First-principles data

At the RPBE//r2SCAN+rVV10 level, the reaction Zr(OCH3)2* + 2 F* → ZrF2(OCH3)2(g) at the added Zr atom (originally bonded to 6 F) on β-ZrF$_{4}$(100) with one ZrF$_{4}$ adunit (1.54 nm² supercell) (remark: not checked against measurements) shows a desorption energy of the volatile etch product of -0.03 eV.

At the HSE06-D3(BJ)//r2SCAN+rVV10 level, the reaction Sn(Me2amd)3* + F* → Sn vacancy + SnF(Me2amd)3(g) (Me2amd = N,N'-dimethylacetamidinate) at a top Sn atom (originally bonded to 5 O and 1 F) on fluorinated rutile SnO2(110), with 9.3 F per nm² (1.29 nm² cell) (remark: not checked against measurements; a state may be metastable; crowded by its periodic images; sensitive to the slab's thickness) shows a desorption energy of the volatile etch product of 3.39 eV.

At the RPBE//r2SCAN+rVV10 level, the reaction ZrH3* + F* → Zr vacancy + ZrH3F(g) at a top Zr atom (originally bonded to 6 F) on non-crystalline ZrF$_{4}$ (1.39 nm² supercell) (remark: not checked against measurements; one site of one small amorphous model) shows a desorption energy of the volatile etch product of 2.51 eV.

At the r2SCAN+rVV10 level, the reaction NiCl2(NH3)* + 2 H* (on O) → Ni vacancy holding 2 H + NiCl2(NH3)(g) at a top Ni atom (originally bonded to 5 O) on bare NiO(100) (1.38 nm² cell) (remark: not checked against measurements) shows a desorption energy of the volatile etch product of 2.99 eV.

At the rev-vdW-DF2//r2SCAN+rVV10 level, the reaction Ga(C2H5)2* + F* → Ga vacancy + GaF(C2H5)2(g) at a top Ga atom (originally bonded to 5 F) on (01-12) GaF$_{3}$ at the fivefold site (2.01 nm² supercell) (remark: not checked against measurements; a state may be metastable) shows a desorption energy of the volatile etch product of 2.23 eV.

According to HSE06-D3(BJ)//r2SCAN+rVV10, the reaction CuBr* → Cu vacancy + CuBr(g) at a top Cu atom (originally bonded to 3 Cl) on (110) surface of CuCl (1.60 nm² supercell) (remark: not checked against measurements; the whole slab distorted, so it may not be the real surface) has a desorption energy of the volatile etch product of 2.98 eV.

According to HSE06-D3(BJ)//r2SCAN+rVV10, the reaction Cu(acac)* → Cu vacancy + Cu(acac)(g) at a top Cu atom (originally bonded to 3 Br) on (110) surface of CuBr (1.78 nm² supercell) (remark: not checked against measurements; the whole slab distorted, so it may not be the real surface) has a desorption energy of the volatile etch product of 2.40 eV.

According to ωB97M-V//r2SCAN+rVV10, the reaction La(tfac)3* → La vacancy + La(tfac)3(g) (tfac = trifluoroacetylacetonate) at a top La atom (originally bonded to 9 F) on (0001) surface of LaF$_{3}$ (1.33 nm² supercell) (remark: not checked against measurements; a state may be metastable) has a desorption energy of the volatile etch product of 5.45 eV.

At the r2SCAN+rVV10 level, the reaction La(OiPr)* + 2 Cl* → La vacancy + LaCl2(OiPr)(g) at a top La atom (originally bonded to 8 Cl) on (10-10) surface of LaCl$_{3}$ (1.96 nm² supercell) (remark: not checked against measurements) shows a desorption energy of the volatile etch product of 4.99 eV.

According to ωB97M-V//r2SCAN+rVV10, the reaction AlBr2* + F* → Al vacancy + AlFBr2(g) at a top Al atom (originally bonded to 5 F) on α-AlF$_{3}$(11-20) (1.39 nm² supercell) (remark: not checked against measurements; a state may be metastable) has a desorption energy of the volatile etch product of 3.50 eV.

At the HSE06-D3(BJ)//r2SCAN+rVV10 level, the reaction Cr(CH3)* + 2 F* → Cr vacancy + CrF2(CH3)(g) at a top Cr atom (originally bonded to 5 F) on (01-12) CrF$_{3}$ at the fivefold site (1.27 nm² supercell) (remark: not checked against measurements; includes a rearrangement of the surface) shows a desorption energy of the volatile etch product of 5.34 eV.

According to rev-vdW-DF2//r2SCAN+rVV10, the reaction Sc(NH3)* + 3 F* → Sc vacancy + ScF3(NH3)(g) at a top Sc atom (originally bonded to 6 F) on ScF$_{3}$(100) surface at a six-coordinate site (1.62 nm² supercell) (remark: not checked against measurements; a state may be metastable; includes a rearrangement of the surface; the vacancy's form may be peculiar to r2SCAN+rVV10) has a desorption energy of the volatile etch product of 4.12 eV.

According to RPBE//r2SCAN+rVV10, the reaction ZrCl2* + 2 F* → Zr vacancy + ZrF2Cl2(g) at a top Zr atom (originally bonded to 6 F; already out on the surface, 6.4 Å from its lattice site) on fluorinated (-111) facet of m-ZrO$_{2}$ carrying 18.0 F per square nanometre (for a reconstructed variant of the surface, lateral cell area 1.33 nm²) (remark: not checked against measurements; the surface has many rebuilt forms, and lower ones may exist; the surface is metastable, as it has a lower form) has a desorption energy of the volatile etch product of 0.72 eV.

At the rev-vdW-DF2//r2SCAN+rVV10 level, the reaction Fe(HCOO)3* + 3 H* (on O) → Fe vacancy holding 3 H + Fe(HCOO)3(g) at a top Fe atom (originally bonded to 5 O) on unmodified α-Fe$_{2}$O$_{3}$(01-12) surface (1.35 nm² supercell) (remark: not checked against measurements; a state may be metastable; the last uptake includes an O atom's return to its site) shows a desorption energy of the volatile etch product of 3.64 eV.

At the RPBE//r2SCAN+rVV10 level, the reaction Ni(CO)2* → Ni(CO)2(g) at the added Ni atom (originally bonded to 3 Ni) on Ni(111) with an adatom (1.30 nm² cell) (remark: not checked against measurements) shows a desorption energy of the volatile etch product of 1.40 eV.

According to rev-vdW-DF2//r2SCAN+rVV10, the reaction Co(N2H4)2* + 2 Cl* → CoCl2(N2H4)2(g) at the added Co atom (originally bonded to 4 Cl) on (10-14) CoCl$_{2}$ with one additional CoCl$_{2}$ unit (1.49 nm² supercell) (remark: not checked against measurements; another spin state is close in energy; its electronic state is in doubt) has a desorption energy of the volatile etch product of 2.10 eV.

According to r2SCAN+rVV10, the reaction Mg(OiPr)2* + 2 H* (on O) → Mg vacancy holding 2 H + Mg(OiPr)2(g) at a top Mg atom (originally bonded to 5 O) on clean (100) surface of MgO (1.41 nm² supercell) (remark: not checked against measurements; a state may be metastable) has a desorption energy of the volatile etch product of 4.22 eV.

According to ωB97M-V//r2SCAN+rVV10, the reaction Y(CH3)2* + F* → YF(CH3)2(g) at the added Y atom (originally bonded to 6 F) on (010) YF$_{3}$ with one additional YF$_{3}$ unit (1.66 nm² supercell) (remark: not checked against measurements) has a desorption energy of the volatile etch product of 3.11 eV.

According to HSE06-D3(BJ)//r2SCAN+rVV10, the reaction Zn(N2H4)2* + 2 F* → Zn vacancy + ZnF2(N2H4)2(g) at a top Zn atom (originally bonded to 5 F) on (110) surface of ZnF$_{2}$ (1.65 nm² supercell) (remark: not checked against measurements; a state may be metastable) has a desorption energy of the volatile etch product of 4.31 eV.

According to rev-vdW-DF2//r2SCAN+rVV10, the reaction AlCl3(THF)* + 3 H* (on O) → Al vacancy holding 3 H + AlCl3(THF)(g) at a top Al atom (originally bonded to 3 O) on unmodified α-Al$_{2}$O$_{3}$(0001) surface (1.37 nm² supercell) (remark: not checked against measurements; a state may be metastable) has a desorption energy of the volatile etch product of 2.38 eV.

At the HSE06-D3(BJ)//r2SCAN+rVV10 level, the reaction Ba(TMEDA)* + 2 F* → Ba vacancy + BaF2(TMEDA)(g) (TMEDA = tetramethylethylenediamine) at a top Ba atom (originally bonded to 7 F) on BaF2(111) (1.48 nm² cell) (remark: not checked against measurements) shows a desorption energy of the volatile etch product of 5.76 eV.

According to RPBE//r2SCAN+rVV10, the reaction Hf(SCH3)4* → Hf vacancy + Hf(SCH3)4(g) at a top Hf atom (originally bonded to 6 F) on (100) surface of HfF$_{4}$ (1.52 nm² supercell) (remark: not checked against measurements; a state may be metastable) has a desorption energy of the volatile etch product of -0.44 eV.

At the r2SCAN+rVV10 level, the reaction In(dmae)3* → In vacancy + In(dmae)3(g) (dmae = 2-dimethylaminoethoxide) at a top In atom (originally bonded to 6 F) on InF3(01-12) (1.17 nm² cell) (remark: not checked against measurements; crowded by its periodic images) shows a desorption energy of the volatile etch product of 5.06 eV.

According to HSE06-D3(BJ)//r2SCAN+rVV10, the reaction GaCl3(TMEDA)* + 3 H* (on O) → Ga vacancy holding 3 H + GaCl3(TMEDA)(g) (TMEDA = tetramethylethylenediamine) at a top Ga atom (originally bonded to 3 O) on clean β-Ga$_{2}$O$_{3}$(010) surface (1.37 nm² supercell) (remark: not checked against measurements; a state may be metastable; the surface is metastable, as it has a lower form) has a desorption energy of the volatile etch product of 3.66 eV.